compound; symmetry; case; functional; remark; result
step in which adsorbed CH2C(C)C(CH3)CO and adsorbed O react to give adsorbed CHC(C)C(CH3)CO and adsorbed OH on Ru(10-15); -; -; rev-vdW-DF2; "this method missed its lab check; the barrier may be far too high, as the path may not begin at the reactant's lowest pose"; E_act vs. separately adsorbed reactants 2.38 eV
gaseous MoF5(SMe); -; name: pentafluoro(methanethiolato)molybdenum; ωB97X-D3(BJ); -; "minimum Mo–F distance between central atom and ligand 1.825 Å; max. central atom-ligand distance d(Mo-F) 1.850 Å; d(Mo–S) 2.292 Å; F-Mo-F bond angle (min.) 84 degrees; largest F–Mo–F bond angle 164 degrees; smallest F–Mo–S valence angle 81 degrees"
β-gallium sesquioxide; C2/m, monoclinic; O vacancy defect, charge +1, spin 1/2, on the O site with 3 Ga at a mean 1.91 Å, about Cs symmetry, nucleus: Ga with 3 O at 1.84 to 1.87 Å, with the most spin; HSE06; "this charge is never the stable one; the isotropic part lacks core polarization"; "⁶⁹Ga isotropic hyperfine coupling 2120 MHz; Ga-69 dipolar hyperfine constant A_dip (A∥ = A_iso + 2A_dip) 74.1 MHz"
C; Fd-3m; Al on C's site, in its lowest form at each charge; r²SCAN; -; "relaxation volume at charge -1, Fermi level at the top of the valence band 10.3 Å^3; ΔV_rel (q = -1, EF = EC) 9.5 Å^3; dE_f/dε_∥ ((001) biaxial strain, tension positive, charge state -1, EF = E_VBM) -518 meV/%; slope of defect formation energy vs. tensile strain, uniaxial stress along [110], charge -1, Fermi level at the valence band edge -256 meV/%"
Al on In's site with added H near the interface of amorphous HfO2 on amorphous In3GaZn2O8; -; 3.3 Å into the amorphous In3GaZn2O8 from interface 1; r²SCAN; "one site in one model; shallow levels aren't counted"; stable charge q between the valence and conduction band edges of a-In3GaZn2O8 1 e
germanium; -; interstitial Co atom, ground-state configuration in each charge state; DD-r2SCAN; -; "relaxation volume at charge +1, Fermi level at the top of the valence band 7.8 Å^3; ΔV_rel (q = +1, EF = EC) 15.5 Å^3; dE_f/dε_∥ ((001) biaxial strain, tension positive, charge state +1, EF = E_VBM) -47 meV/%; slope of defect formation energy vs. tensile strain, uniaxial stress along [110], charge +1, Fermi level at the valence band edge -23 meV/%"
w-GaN; -; stress-free, uniform polarization reversal through the layered hexagonal structure; LDA; "the same calculation in r2SCAN+rVV10 missed its lab check; real films switch at far lower fields"; "Ec,int from the path's maximum slope, forward direction 41.2 MV/cm; intrinsic Ec from the steepest slope of the path (backward) 41.3 MV/cm"
C2H4 adsorbed on the N termination of epsilon-TaN(10-11); -; -; rev-vdW-DF2; -; "ΔZPE of adsorption 0.02 eV; adsorbate net charge from Bader charge analysis -0.76 e; adsorbate-induced work function change, one adsorbate per 1.12 nm² 0.00 eV; maximum harmonic vibrational wavenumber of the adsorbate 3043 cm^-1"
TaCl5 adsorbed on chlorinated rutile TiO2(110) with 2.6 terminal and 2.6 bridging Cl per nm²; -; associative (non-dissociative) adsorption at 0.87 nm⁻²; RPBE-D3//r2SCAN+rVV10; "not checked against measurements; depends on the slab's thickness"; E_ads (negative for stable adsorption) -0.72 eV
CH3C(O)O on Ni(111); -; -; RPBE//rev-vdW-DF2; the same calculation in rev-vdW-DF2 missed its lab check; energy of formation from CH4(g), H2O(g) and H2(g) 2.45 eV
non-crystalline Si2N2O; -; reaction Si-N + H2 → Si-H + H-N of one molecule with one Si-N bond, lowest located in a site search for this bond type; PBE0-D3(BJ) on r2SCAN+rVV10 geometries; "the same calculation in r2SCAN+rVV10 missed its lab check on reaction energies; a learned potential made the glass"; energy change on reaction, starting from the free gas and the gas-free glass (negative when favoured) -0.94 eV
aqueous-phase scission of the silicon–oxygen bond in SiF3-OSi(OH)3 (a molecular model for SiO2) by the NH2O⁻ ion; -; plus 3 explicit H2O, etchant conc. 1 M, proceeding associatively on a path other than the lowest found; LC-ωPBE-D3(BJ)/SMD//B3LYP-D4; this method missed its lab check; largest free energy barrier at 25 °C measured from the reactants or any preceding minimum 55.4 kJ/mol
OH-terminated amorphous Al2O3 (7.2 OH nm⁻²); -; reaction OH* + Hthd → thd* + H2O (Hthd = 2,2,6,6-tetramethyl-3,5-heptanedione (enol)), lateral cell area: 2.22 nm²; ωB97M-V//r2SCAN+rVV10; "r2SCAN+rVV10 missed its lab check on barriers; one patch of a glass that a learned potential made; the slab has a lower form"; "activation barrier relative to the adsorbed state 0.56 eV; transition-state energy referenced to the reactants at infinite separation -1.03 eV"
AbA-BcB-CaC-AbA stacked 4-layer MoS2; -; stacking listed bottom to top, anions in uppercase, symmetric dual-gate doping, electronic temperature 300 K, fixed atomic positions; r2SCAN+rVV10; "not checked against measurements; rough if the carriers fill a light pocket"; "EF − E_VBM at a hole doping of 3×10¹³ cm⁻² -85 meV; EF − E_VBM at a hole doping of 1×10¹³ cm⁻² -20 meV; EF − E_VBM at a hole doping of 0.3×10¹³ cm⁻² 23 meV; EF − E_CBM at an electron doping of 0.3×10¹³ cm⁻² -42 meV; EF − E_CBM at an electron doping of 1×10¹³ cm⁻² -13 meV; EF − E_CBM at an electron doping of 3×10¹³ cm⁻² 22 meV"
SiHBr3* → SiBr3* + H* on W(110); -; -; rev-vdW-DF2; "this method missed its lab check; it probably has a faster way to split; the saddle is mainly another motion than the bond's breaking"; "activation barrier relative to the adsorbed reactant 0.19 eV; saddle-point energy with respect to the gaseous reactant -0.74 eV"
4H-carborundum; -; vacancy–F complex (Vac_Si–F_i), 4H polytype, charge -2, spin 1/2, on the quasi-cubic site of Si, about Cs symmetry, nucleus: Si with 4 C at 1.86 to 1.89 Å, 4.55 Å from the atom with the most spin, mean of 2 alike; HSE06; "rough, as it's sensitive to the k-mesh; the isotropic part lacks core polarization"; "²⁹Si isotropic hyperfine coupling constant -2.31 MHz; axial spin-dipolar term b of the ²⁹Si A-tensor (A∥ = a_iso + 2b) -1.68 MHz"
gas-phase dissociative electron attachment e⁻ + MeCp → C6H6 (SMILES CC1=CC=C[C]1) + H⁻; -; parent molecule: methylcyclopentadienyl radical; B2GP-PLYP-D3(BJ)//ωB97X-D3(BJ); not checked against measurements; minimum energy thermochemically required for the reaction at 0 K 4.30 eV
16-formula-unit anatase TiO2 supercell with 1 Hf substituted for Ti; -; stress-free, space group P-4m2, the ideal anatase cell's axes a ≤ b, single domain at 0 K and fixed strain; PBEsol; the same calculation in r2SCAN+rVV10 missed its lab check; "effective dielectric constant along the b axis over a ±1 MV/cm field range 67.6; P(1 MV/cm) − P(0) along b 5.90 μC/cm2; stored energy density ∫E dP from 0 to 1 MV/cm along b 2.90 J/cm³"
the reaction MoCl4(g) + 2 H2O(g) → Mo(s) + O2(g) + 4 HCl(g); -; -; ωB97M-V with measured sublimation enthalpies; this method missed its lab check; change in enthalpy on reaction, ΔH, at 298 K 4.37 eV
otherwise clean Si(001)-2×1; -; "reaction SnH2* → Sn* + H2(g) (elimination from an adsorbed fragment; the group's H leaves with one of its own H atoms) bridging neighbouring atoms of two dimers in one row (Si and Si), 2.36 nm² cell"; HSE06-D3(BJ)//r2SCAN+rVV10; "not checked against measurements; a state with two lone dangling bonds may have a lower, spin-polarized form"; "reaction barrier 1.77 eV; barrier for the back reaction of the adsorbed products 1.49 eV"
amorphous SiO2 with a surface OH density of 4.1 nm⁻²; -; "N atom (in a molecule with no bond to the surface; bonded to 2 C and Si) of intact adsorbed SiH2(NEt2)2, adsorbate coverage of 0.69 per nm²"; r2SCAN on r2SCAN+rVV10 geometries; "one small patch, and a learned potential made the glass; the surface is metastable, as it has a lower form"; "Bader effective charge of nitrogen in the ground state -1.58 e; Bader charge of N with the core hole (hole charge included) -1.34 e; Bader electron gain ΔN of the adsorbate in response to core ionization (overestimates the transferred charge) 0.08"
the gas-phase dissociative ionization e⁻ + SiF3(hfac) → SiF2(hfac)⁺ + F + 2 e⁻; -; hfac: hexafluoroacetylacetonato; r2SCAN-D4//ωB97X-D3(BJ); not checked against measurements; minimum energy thermochemically required for the reaction at 0 K 12.36 eV
gas-phase dissociation Hf(SMe)4 → Hf(SMe)3 + SMe; -; -; r2SCAN-D4//ωB97X-D3(BJ); not checked against measurements; D_0 3.89 eV
OSG (SiCOH) with a Si-CH2-Si to Si-O-Si ratio of 1:3 (Si32C16O48H32 cell); -; reaction Si-O + H2O → Si-OH + H-O of one molecule with one Si-O bond, product, one typical site with d(Si–O) = 1.63 Å and ∠Si–O–Si = 145° before reaction, attacked Si bound to 2 O + 2 C, leaving O to 2 Si; r2SCAN+rVV10; the glass is a bond-switching model; "internuclear distance r between the attacked silicon and the leaving oxygen 3.07 Å; d(Si–O) between the attacked atom and the O from the molecule 1.63 Å; internuclear distance r from the transferred H to the O of the attacking molecule 2.68 Å; O(leaving)–H(transferred) distance 0.98 Å"